Compound, System, Method, Remark, "lg(kf/s⁻¹), ZPE-corrected, at 125 °C", "lg(kf/s⁻¹), ZPE-corrected, at 400 °C", "log10(k_reverse [s⁻¹]) at 125 °C, incl. ZPE", "log10(k_reverse [s⁻¹]) at 400 °C, incl. ZPE"
near-interface O vacancy in HfSiO4/Si(001), "0.9 Å into the amorphous HfSiO4 from interface 1, the upper (001) face of Si against HfSiO4, total charge 0, reaction: Si-Si + H2 → Si-H + H-Si", r2SCAN + transition-state theory with a kT/h prefactor, one path at one site in one model; not checked against measurements, -4.8, 2.7, -11.0, -1.0
O vacancy near the interface of SiO2 on Si0.5Ge0.5(001) at the in-plane lattice constant of Si, "0.9 Å into the Si0.5Ge0.5 from interface 1, total charge 0, reaction: among the atoms of Si-Si + NH3, a step that breaks N-H and forms Si-H", HISS + transition-state theory with a kT/h prefactor, one path at one site in one model; a more direct path may be much lower; not checked against measurements, 10.3, 11.6, 1.4, 6.3
"near-interface Si-O bond (regular, non-defective) in SiO2 on polar-face 4H-SiC, structural model 3", "0.2 Å into the amorphous SiO2 from interface 1, the Si face, (0001), of 4H-SiC against SiO2, total charge 0, reaction: Si-O + H2O → Si-OH + H-O", HISS + transition-state theory with a kT/h prefactor, one path at one site in one model; a route with other bond changes is lower; an end point may not be fully relaxed; HSE06 and r2SCAN have different tops; r2SCAN's zero-point terms may not suit the hybrids; not checked against measurements, -6.2, 1.8, -9.4, -0.1